DFT results

1. amorphous SiO2 with 4.1 OH per nm², reaction O-H* + MoOCl4 → O-MoOCl3* + HCl at a full inhibitor layer of ethanol (bound by EtOH + OH* → C2H5O* + H2O; 3.4 per nm²), 1.45 nm² cell: rev-vdW-DF2//r2SCAN+rVV10 (remark: not checked against measurements; one patch of a glass that a learned potential made; the slab has a lower form) apparent activation energy relative to the separated reactants 1.27 eV, activation barrier relative to the adsorbed state 1.85 eV, shift of the transition-state energy by the inhibitor, inhibited less uninhibited surface, each at its best site 1.55 eV, adsorbed-product state energy with respect to the isolated reactants 0.76 eV, ΔEr for non-interacting reactants going to non-interacting products 0.39 eV
2. amorphous Si3N4 film surface with NH2 and NH site densities of 4.3 and 4.3 nm⁻², respectively, reaction Mo(cht)(CO)3 → Mo(cht)(CO)2* + CO (Mo(cht)(CO)3 = tricarbonyl(cycloheptatriene)molybdenum) at a full inhibitor layer of acetylacetone (enol) (bound by Hacac + NH2* → C5H7O2* + NH3; 3.4 per nm²), surface cell area 1.16 nm²: r2SCAN+rVV10 (remark: not checked against measurements; from a constrained structure, not a true saddle; its edge-sharing tetrahedra may be unusually reactive; one patch of a glass that a learned potential made; the slab has a lower form) apparent activation energy relative to the separated reactants 5.63 eV, activation barrier relative to the adsorbed state 6.28 eV, shift of the transition-state energy by the inhibitor, inhibited less uninhibited surface, each at its best site 5.05 eV
3. bare Ru(0001), reaction Ti(NMe2)4 → C8H23N4Ti* + H* (by C-H scission; Ti(NMe2)4 = tetrakis(dimethylamido)titanium) at a full inhibitor layer of bis(dimethylamino)dimethylsilane (bound by SiMe2(NMe2)2 → SiC6H17N2* + ½ H2; 1.9 per nm²), less one molecule per cell,, 1.57 nm² cell: optB88-vdW//r2SCAN+rVV10 (remark: not checked against measurements) apparent activation energy relative to the separated reactants -0.63 eV, activation barrier relative to the adsorbed state 0.70 eV, shift of the transition-state energy by the inhibitor, inhibited less uninhibited surface, each at its best site 1.90 eV, adsorbed-product state energy with respect to the isolated reactants -1.41 eV
4. clean W(110), reaction Mo(PhEt)2 → C16H19Mo* + H* (by C-H scission; Mo(PhEt)2 = bis(ethylbenzene)molybdenum) at a full inhibitor layer of butylphosphonic acid (bound by BuPO3H2 → PC4H10O3* + ½ H2; 5.4 per nm²), surface cell area 1.48 nm²: optB88-vdW//r2SCAN+rVV10 (remark: not checked against measurements; from a constrained structure, not a true saddle) apparent activation energy relative to the separated reactants 6.59 eV, activation barrier relative to the adsorbed state 7.48 eV, shift of the transition-state energy by the inhibitor, inhibited less uninhibited surface, each at its best site 9.48 eV
5. clean TiN(100) surface, reaction Mo(NtBu)2(NMe2)2 → Mo(NtBu)2(NMe2)* + NMe2* (Mo(NtBu)2(NMe2)2 = bis(tert-butylimido)bis(dimethylamido)molybdenum) at a full inhibitor layer of butanethiol (bound by BuSH → C4H9S* + ½ H2; 5.6 per nm²), surface cell area 1.78 nm²: r2SCAN+rVV10 (remark: not checked against measurements; a surface atom is drawn up, over an unknown barrier; from a constrained structure, not a true saddle; its electronic state is in doubt; the reference layer relaxed to a lower form) apparent activation energy relative to the separated reactants 5.29 eV, activation barrier relative to the adsorbed state 5.87 eV, shift of the transition-state energy by the inhibitor, inhibited less uninhibited surface, each at its best site 8.31 eV
6. bare Mo(110), reaction MoO2Cl2 → MoOCl2* + O* at a full inhibitor layer of N,N-dimethylaniline (bound by PhNMe2 → C8H10N* + ½ H2; 2.0 per nm²), 1.54 nm² cell: r2SCAN+rVV10 (remark: not checked against measurements; an unconfirmed saddle) apparent activation energy relative to the separated reactants -2.61 eV, activation barrier relative to the adsorbed state 0.61 eV, shift of the transition-state energy by the inhibitor, inhibited less uninhibited surface, each at its best site 2.55 eV
7. amorphous HfO2 with 6.7 OH per nm², reaction O-H* + MoO2Cl2 → O-MoO2Cl* + HCl at a full inhibitor layer of acetylacetone (enol) (bound by Hacac + OH* → C5H7O2* + H2O; 3.3 per nm²), 1.19 nm² cell: rev-vdW-DF2//r2SCAN+rVV10 (remark: not checked against measurements; from a constrained structure, not a true saddle; one patch of a glass that a learned potential made) apparent activation energy relative to the separated reactants 0.46 eV, activation barrier relative to the adsorbed state 1.02 eV, shift of the transition-state energy by the inhibitor, inhibited less uninhibited surface, each at its best site 1.26 eV
8. amorphous Al2O3 with 7.2×10¹⁴ OH/cm², reaction phenol → OPh* + H* (by O-H scission), surface cell area 1.11 nm²: optB88-vdW//r2SCAN+rVV10 (remark: r2SCAN+rVV10 missed its lab check on barriers; a lower path may exist; one patch of a glass that a learned potential made; the slab has a lower form) apparent activation energy relative to the separated reactants -0.56 eV